{"formula": "TlBaSnTaO6", "sg": "F-43m", "xc": "a calculation of effective masses (r²SCAN on HSE06's structure, without spin-orbit coupling)", "electron DOS mass [m_0]": 0.78, "hole DOS mass [m_0]": 7.26, "⟨m_h*⟩ [m_0]": 1.15, "closest approach in energy of the next band to the lowest conduction band in the vicinity of the CBM [eV]": 0.70, "lightest principal electron mass [m_0]": 0.38, "maximum directional electron effective mass [m_0]": 0.38}
{"formula": "MgTaCN", "sg": "P4/mmm", "xc": "r²SCAN", "ρ [g/cc]": 9.09, "ΔE vs. competing phases [meV/atom]": 128, "atomisation energy per atom [eV atom⁻¹]": 6.29, "N(E_F) [per eV per atom]": 0.06}
{"formula": "La23RuO24(O2)12", "sg": "Pm", "xc": "HSE", "calculated energy gap [eV]": 2.89}
{"formula": "chalcopyrite-type CuPN2", "xc": "r²SCAN", "ρ [g/cc]": 5.33, "atomisation energy per atom [eV atom⁻¹]": 4.48}
{"formula": "ordered Cs0.5Rb0.5Sc2Hf3N6", "sg": "Pmma", "xc": "r²SCAN", "shear elastic modulus [GPa]": 105, "E-modulus [GPa]": 262}
{"formula": "Rb13K4CuC18O18N18", "sg": "C2", "xc": "derived from HSE06, and from the study of self-trapping (r²SCAN, with the carrier's self-interaction removed), with any spin-orbit correction", "calculated conduction band minimum relative to the small hole polaron level, with any spin-orbit correction to E_g [eV]": 1.66}
{"formula": "LiAuAl2", "sg": "Fm-3m", "case": "(1 0 0)-oriented surface", "xc": "r²SCAN", "γ_surf [J/m²]": 0.53}
{"formula": "AsO2", "sg": "P21", "xc": "r²SCAN+rVV10", "heat of formation [eV atom⁻¹]": -1.23, "experiment": "As2O4 (phase not stated): formation enthalpy = -189.7 kcal/mol, or -1.371 eV/atom (298 K)"}